Crystal; Space group; Theory; Strongest infrared line [cm-1]; Strongest infrared line's intensity [km/mol]; Total infrared intensity [km/mol]; Highest polar longitudinal frequency [cm-1]
alluaudite-type AgMn₃(H₂AsO₄)(AsO₄)₂; -; r2SCAN+U and HSE06; 1935; 10140; 26538; 2109
β-potassium borohydride; -; r²SCAN; 2361; 1035; 2036; 2410
Rb6HgSe4; P63mc; r2SCAN+rVV10 and r2SCAN; 109; 284; 982; 162
VMoO₅ (vanadyl molybdate); P4/n; PBEsol+U; 826; 4251; 7128; 1015
CsBrF₄ (cesium tetrafluorobromate); Immm; r²SCAN; 425; 787; 1682; 567
SrV₂O₆ (strontium metavanadate); C2/c; r²SCAN; 657; 4439; 8704; 1034
SrCaO₂; I4₁/amd; r²SCAN; 169; 1115; 2653; 527
Sc2IrO6; P42/mnm; r2SCAN and HSE06; 552; 4264; 15542; 780